Calculated properties

[DFT-LDA] Sn3SiO8 (space group Cmmm), 10 GPa: CBM effective mass = 0.25 m₀
[SCAN] ZnMg2O3 (space group P-3m1), under biaxial strain of +1% in the (11-20) plane: CBM effective mass = 0.33 m₀
[DFT (PBEsol)] Ba3ZrSn2O9 (space group P4/mmm), +2.4% biaxial strain in the (001) plane: CBM effective mass = 0.22 m₀
[rVV10] MnBr2 (space group C2/m), under biaxial strain of -0.8% in the (001) plane (remark: doubtful): CBM effective mass = 1.91 m₀
[DFT (PBEsol)] Mg4S3Te (space group Pm), +2.25% [010] uniaxial strain: CBM effective mass = 0.23 m₀
[DFT (PBE)] GeSi5N8 (space group Pm), -3% [010] uniaxial strain: CBM effective mass = 0.74 m₀
[rSCAN] InLaO3 (space group P3m1): CBM effective mass = 0.31 m₀
[r2SCAN meta-GGA] K2Te (space group Fm-3m): CBM effective mass = 0.32 m₀
[mBJ] PtLi2F6 (space group P4_2/mnm), biaxially strained by +3% in the (001) plane, cell otherwise fixed (remark: doubtful): CBM effective mass = 3.36 m₀
[vdW-DF-cx] Hf2CaBaO6 (space group P4/mmm): CBM effective mass = 0.48 m₀
[DFT (PBE)] ZrHf2GeO8 (space group Amm2): CBM effective mass = 0.73 m₀
[DFT (PBE)] HfSiC2 (space group P6_3mc): CBM effective mass = 0.53 m₀
[DFT (PBEsol)] NbYO4 (space group P-4m2), 16 GPa (remark: doubtful): CBM effective mass = 0.58 m₀
[DFT (PBEsol)] GaInO3 (space group Cm): CBM effective mass = 0.28 m₀
[DFT-LDA] SbI3, 2D slab: CBM effective mass = 0.30 m₀
[DFT (PBE)] GeSi2N4 (space group P2_1/m), biaxially strained by +1.6% in the (001) plane, cell otherwise fixed: CBM effective mass = 0.40 m₀
[DFT (PBEsol)] Ti2CaSrO6 (space group I-42m), under biaxial strain of -0.8% in the (001) plane (remark: doubtful): CBM effective mass = 0.84 m₀
[SCAN] HfSi2O6 (space group C2): CBM effective mass = 0.53 m₀
[mBJ] tetragonal ZrO2, under biaxial strain of -1.5% in the (100) plane: CBM effective mass = 1.00 m₀
[DFT (PBEsol)] β-Si3N4 (space group P6_3/m), under biaxial strain of -0.5% in the (10-10) plane: CBM effective mass = 0.50 m₀ [expt.: Si3N4 (amorphous): electron mass = 0.5 m_e (film, approximate value)]
[PBE+rVV10L] ZrPtS4 (space group P2/m), -4.5% biaxial strain in the (100) plane (remark: doubtful: the gap is so narrow that the bands may be inverted): CBM effective mass = 0.63 m₀
[DFT (PBE)] ZrHfGe2O8 (space group I-4), -1% [110] uniaxial strain (remark: doubtful): CBM effective mass = 0.81 m₀
[DFT (PBEsol)] Li2GeWO6 (space group P4/m): CBM effective mass = 0.38 m₀
[DFT (PBEsol)] CdSn2O3 (space group C2/m), +1.2% uniaxial strain along [010]: CBM effective mass = 0.45 m₀
[DFT (PBEsol)] NaCsH2O2 (space group Pm): CBM effective mass = 0.48 m₀
[GLLB-SC] Mg2PBr (space group P-6m2), +3% shear, axes [1-100] and [11-20]: CBM effective mass = 0.33 m₀
[DFT (PBEsol)] AlInO3 (space group P6_3/mmc), biaxially strained by +1.5% in the (0001) plane, cell otherwise fixed: CBM effective mass = 0.25 m₀
[GLLB-SC] 10H-SiC (space group P3m1), -1% [1-100] uniaxial strain: CBM effective mass = 0.48 m₀ [expt.: unstrained SiC (α, wurtzite, P63mc): electron mass = 0.6 m_e]
[SCAN] HfZrTi2O8 (space group P422), -3% uniaxial strain along [110]: CBM effective mass = 3.43 m₀
[LDA+U] TaNbV2O10 (space group Amm2), +1% biaxial strain in the (001) plane (remark: doubtful): CBM effective mass = 1.12 m₀
[DFT (PBE)] WSnO5 (space group Pmm2): CBM effective mass = 0.50 m₀
[GFN1-xTB (tight binding)] WSSe (space group P-3m1), +2% uniaxial strain along [11-20], other dimensions held (remark: doubtful): CBM effective mass = 0.79 m₀